Computed values

Bi3Sb3Te8 (C2/m) by WC (remark: doubtful: it includes the strain energy of another functional's geometry) -> energy of mixing from Bi3Te4 and Sb3Te4 in the Cmmm structure -5.613 meV/atom